crystal & system & theory & remark & result \\
\hline
otherwise clean Ge(001)-2×1 & reaction SiH2Cl* → SiH2* + Cl* (decomposition of an adsorbed fragment; the group's Cl moves to a surface Ge atom that is three or more bonds from its site, and its Si atom bonds to a surface Ge atom that is two bonds from its site) at the two atoms of one dimer (Ge-SiH2Cl and Sn-Cl), 2.56 nm² cell & r2SCAN+rVV10 & not checked against measurements & reaction energy to the product at the most stable site found 0.01 eV \\
alpha-cristobalite SiO2(101) with 4.9 surface hydroxyls per nm² present as single silanols & reaction O-H* + MoOCl4 → O-MoCl4(OH)*, supercell area of 1.63 nm² & optB88-vdW//r2SCAN+rVV10 & not checked against measurements & final-state energy with products adsorbed, relative to reactants at infinite separation -0.50 eV \\
the reaction Ti(CH3)Cl3* + AlI2* → Ti(CH3)Cl2* + AlClI2* on Al-terminated γ-TiAl(110) & - & r2SCAN+rVV10//rev-vdW-DF2 & this method puts whole depositions too far uphill; the energy of spin polarization is rev-vdW-DF2's; the slab's lower magnetic state isn't used & ΔE of reaction with adsorbates at infinite separation 0.45 eV \\
reaction Al(MeCp)(CH3)2* → Al(MeCp)(CH3)* + CH3* on Al/Sc-terminated Al3Sc(111) & - & RPBE//rev-vdW-DF2 & this method puts whole depositions too far uphill & ΔE of reaction with adsorbates at infinite separation -0.01 eV \\
CH2CHCCH* dissociation to CH2CHCC* + H* at the (110) surface of molybdenum & - & optB88-vdW//rev-vdW-DF2 & not checked against measurements & ΔE of reaction with adsorbates at infinite separation 0.00 eV \\
β-Si3N4(0001) with 6.0 OH and 6.0 NH per nm², carrying the product of Mo(CO)6 → Mo(CO)5* + CO & reaction Mo(CO)5* + H2 → Mo(CO)5(H2) (which leaves the surface), supercell area of 1.50 nm² & HSE06-D3(BJ)//r2SCAN+rVV10 & not checked against measurements; the slab has a lower form & final-state energy with products adsorbed, relative to reactants at infinite separation -0.03 eV; reaction energy including product desorption, relative to the separated reactants 0.57 eV; by-product desorption energy 0.60 eV \\
hydrogenated amorphous silicon carbide (SiC:H) with 42% H (modelled as Si40C44H60) & reaction Si-H + H2O → Si-OH + H2 of one molecule with one Si-H bond, at one 1.49 Å bond picked for a low transition state, with the attacked Si bonded to H at 1.49, C at 1.85, C at 1.93 and C at 1.97 Å, and the leaving H to 1 Si & r2SCAN+rVV10 & this method missed its lab check on reaction energies; the glass is a bond-switching model & reaction energy ΔE (from the isolated molecule and bare glass, byproduct released as gas, negative if favorable) -1.00 eV \\
the reaction cyclo[C(C(C)(CH3))CCC(CH)CHCH]* + O* → cyclo[C(C(C)(CH3))CCC(C)CHCH]* + OH* on Ru(0001) & - & rev-vdW-DF2 & not checked against measurements & ΔE of reaction with adsorbates at infinite separation 0.68 eV \\
reaction chain-C6* → CCCC* + C2* on Si-terminated C54-TiSi2(111) & chain-C6: a chain of bare carbon atoms & rev-vdW-DF2 & not checked against measurements; the surface itself rearranges & ΔE of reaction with adsorbates at infinite separation 0.67 eV \\
bare TiN(100) & reaction Mo(PhEt)2 → Mo(PhEt)* + PhEt* (Mo(PhEt)2 = bis(ethylbenzene)molybdenum) at a full inhibitor layer of trimethoxy(propyl)silane (bound by Si(nPr)(OMe)3 → SiC5H13O2* + CH3O*; 1.7 per nm²), less one molecule per cell,, 1.78 nm² cell & optB88-vdW//r2SCAN+rVV10 & not checked against measurements; its electronic state is in doubt & final-state energy with products adsorbed, relative to reactants at infinite separation -1.32 eV \\
the reaction Al(Me-amd)(C2H5)2* → Al(Me-amd)(C2H5)* + C2H5* on Al/Co-terminated CoAl(110) & Me-amd: N,N'-dimethylacetamidinate & optB88-vdW//rev-vdW-DF2 & this method puts whole depositions too far uphill & ΔE of reaction with adsorbates at infinite separation -0.35 eV \\
the reaction chd* → cyclo[CH2CHCHCHCHCH]* + H* on Si-terminated tetragonal WSi2(112) & chd: 1,3-cyclohexadiene & r2SCAN+rVV10//rev-vdW-DF2 & not checked against measurements & ΔE of reaction with adsorbates at infinite separation 0.01 eV \\
elementary step SiBrI* → SiI* + Br* on the Si-terminated (210) surface of TiSi (cell with b < c < a) & - & r2SCAN+rVV10//rev-vdW-DF2 & not checked against measurements & ΔE of reaction with adsorbates at infinite separation 0.08 eV \\
Cl-covered Si(001)-2×1 & reaction SiH4(g) + Cl* → H* + SiH3Cl(g) (exchange with a surface group; the two bonds swap partners) at a surface Ge atom next to Si, surface supercell of 2.36 nm² & rev-vdW-DF2//r2SCAN+rVV10 & not checked against measurements; other bonds change too & E_rxn (separated products vs. separated reactants) -0.19 eV; ΔE_rxn from the separated reactants to the adsorbed products, prior to desorption -0.07 eV \\
bare Cu(111) & reaction C4H9S* → C4H8 + SH* at a full inhibitor layer of butanethiol (bound by BuSH → C4H9S* + ½ H2; 6.1 per nm²), 1.48 nm² cell & r2SCAN+rVV10 & this method missed its lab check on layers' densities and losses & reaction energy to the separated products 1.47 eV \\
CNH2* dissociation to CNH* + H* at the (111) surface of rhodium & - & RPBE//rev-vdW-DF2 & not checked against measurements & ΔE of reaction with adsorbates at infinite separation 0.40 eV \\
a-Al2O3 (7.2 OH/nm²) & reaction O-H* + MoO2Cl2 → O-MoO2Cl* + HCl at a full inhibitor layer of CF3C2H4SH (bound by CF3C2H4SH + OH* → C3H4SF3* + H2O; 2.7 per nm²), supercell area of 1.11 nm² & ωB97M-V//r2SCAN+rVV10 & not checked against measurements; one patch of a glass that a learned potential made; the slab has a lower form & final-state energy with products adsorbed, relative to reactants at infinite separation -0.24 eV \\
dissociation of adsorbed HN(CH3)2 into adsorbed N(CH3)2 and H on the Hf/N-terminated HfN(100) surface & - & rev-vdW-DF2 & not checked against measurements; the program warned about an electronic state & ΔE of reaction with adsorbates at infinite separation -0.44 eV \\
clean Pt(111) & reaction aniline → C6H6N* + H* (by C-H scission), supercell area of 1.07 nm² & optB88-vdW//r2SCAN+rVV10 & not checked against measurements; its electronic state is in doubt & reaction energy before product desorption, relative to the separated reactants, with the surface annealed -0.99 eV \\
a-TiO2 (4.1 OH/nm²) & reaction [C4H9S]* + HfCl4 → Cl* + [C4H9S]HfCl3 at a full inhibitor layer of butanethiol (bound by BuSH + OH* → C4H9S* + H2O; 2.7 per nm²), supercell area of 1.46 nm² & rev-vdW-DF2//r2SCAN+rVV10 & not checked against measurements; one patch of a glass that a learned potential made & reaction energy including product desorption, relative to the separated reactants 0.48 eV \\
*MoO2(NH)Cl → *MoO2(HCl)N on β-Mo2N(001) (Mo/N termination) & - & r2SCAN+rVV10//rev-vdW-DF2 & this method puts whole depositions too far uphill; the program warned about an electronic state & ΔE of reaction with adsorbates at infinite separation 2.44 eV \\
the reaction cyclo[CH(SiCl)CHCHCHCH]* → cyclo[CH(Si)CHCHCHCH]* + Cl* on Si-terminated PtSi(011) (axes b < a < c) & - & r2SCAN+rVV10//rev-vdW-DF2 & not checked against measurements & ΔE of reaction with adsorbates at infinite separation -0.22 eV \\
dissociation of adsorbed cyclo[C(CH2CH3)(SiCl3)CHCHCHCH] into adsorbed EtCp and SiCl3 on the Si-terminated IrSi(011) surface (lattice parameters b < a < c) & - & rev-vdW-DF2 & not checked against measurements & ΔE of reaction with adsorbates at infinite separation -0.93 eV \\
elementary step CH3CHC(O)CHCCC* + O* → CH2CHC(O)CHCCC* + OH* on Ir(211) & - & RPBE//rev-vdW-DF2 & not checked against measurements & ΔE of reaction with adsorbates at infinite separation -0.02 eV \\
the reaction CH3NH2* → CH3NH* + H* on Si-terminated tetragonal MoSi2(112) & - & rev-vdW-DF2 & not checked against measurements & ΔE of reaction with adsorbates at infinite separation -0.46 eV \\
fluorinated β-Ga2O3(010) with 11.6 F/nm² & ligand transfer F* + AlCl(CH3)2 → Cl* + AlF(CH3)2, which hands Cl to a top Ga atom (originally bonded to 3 F and 2 O; already with 2 Cl in place of as many F), cell area 1.37 nm² & RPBE//r2SCAN+rVV10 & not checked against measurements; other bonds change too; the surface is metastable, as it has a lower form & ΔE_rxn (separated reactants → adsorbed products, before desorption) -0.25 eV \\
a-HfO2 with 6.7 OH/nm² & reaction O-H* + O-Hf(C5H5)(NMe2)2* → (O)2Hf(C5H5)(NMe2)* + HNMe2 (later ligand exchange; following O-H* + HfCp(NMe2)3 → O-Hf(C5H5)(NMe2)2* + HNMe2; the grafted Hf is bonded to one O and one OH of the surface), surface supercell of 1.19 nm² & RPBE//r2SCAN+rVV10 & not checked against measurements; one patch of a glass that a learned potential made & reaction energy to the separated products -0.93 eV; E_rxn, adsorbed final state, no desorption -0.14 eV \\
otherwise H-covered 4H-SiC(000-1) with bilayer steps & reaction C2H4(g) → C2H4* (addition to dangling bonds; one C atom bonds to the bare site) at a bare Si atom at a step's edge, a neighbouring Si bears H, 2.62 nm² cell & r2SCAN+rVV10 & not checked against measurements & energy of the product relative to the separated reactants -1.01 eV \\
hydroxylated monoclinic ZrO2(-111), with 4.5 bridging OH per nm² & reaction O-H* + Hf(NMe2)4 → O-Hf(NMe2)3* + HNMe2 (Hf(NMe2)4 = tetrakis(dimethylamido)hafnium) at a full inhibitor layer of butylphosphonic acid (bound by BuPO3H2 + OH* → PC4H10O3* + H2O; 4.5 per nm²), less one molecule per cell,, 1.33 nm² cell & rev-vdW-DF2//r2SCAN+rVV10 & not checked against measurements; the reference layer relaxed to a lower form; the separated products may be too high & reaction energy including product desorption, relative to the separated reactants 1.09 eV \\
CH3CH2CH2CH3(a) → CH3CH2CH2CH2(a) + H(a) on the Al-terminated (110) face of Al3Ti & - & r2SCAN+rVV10//rev-vdW-DF2 & not checked against measurements & ΔE of reaction with adsorbates at infinite separation 0.58 eV \\
Si(100)-(2×1):F with one F per dimer atom & etch step (*Si)SiF3 + HCl(g) → *SiH + SiClF3(g) (HCl breaking the last Si-Si back bond; once the site has reacted with 2 F2), in-plane cell area of 1.18 nm² & RPBE//r2SCAN+rVV10 & not checked against measurements; may include the relief of strain in an etched pit & energy of reaction for infinitely separated reactants and products -1.65 eV; ΔE (separated reactants → adsorbed products) -1.40 eV; desorption energy of the gas-phase product -0.25 eV \\
clean W(110) & reaction WCl5 → WCl4* + Cl* at a full inhibitor layer of (dimethylamino)trimethylsilane (bound by SiMe3(NMe2) → SiC5H14N* + ½ H2; 2.0 per nm²), supercell area of 1.48 nm² & optB88-vdW//r2SCAN+rVV10 & not checked against measurements; other bonds change too; the inhibitors move aside, over an unknown barrier & final-state energy with products adsorbed, relative to reactants at infinite separation -4.63 eV \\